[hybrid DFT (HSE06)] Sr2NiSO6 (I4/m, tetragonal): maximum spin magnetic moment on a single atom = 1.771 μ_B
[hybrid DFT (HSE06)] Cs2NiF5 (P4/mmm, tetragonal): maximum spin magnetic moment on a single atom = 0.884 μ_B